First-principles data

A Pd substitutional in diamond cubic Si [Fd3̄m] (charge +1, spin 1/2, about C3v symmetry, nucleus: Si with 4 Si at 2.35 to 2.36 Å, 3.76 Å from the atom with the most spin, mean of 3 alike) was studied in HSE06 (remark: the isotropic part lacks core polarization), where its ²⁹Si HFC Axx (principal value of smallest magnitude) equals -15.1 MHz, its intermediate-magnitude principal value of the ²⁹Si hyperfine tensor equals -15.7 MHz and its ²⁹Si principal hyperfine coupling constant of largest magnitude equals -28.8 MHz.